| formula | space group | method | net magnetization [Bohr magnetons per atom] |
|---|---|---|---|
| silver indium titanium telluride (Ag2In2TiTe4) | P4_2/mcm | r2SCAN+rVV10 | 0.0 |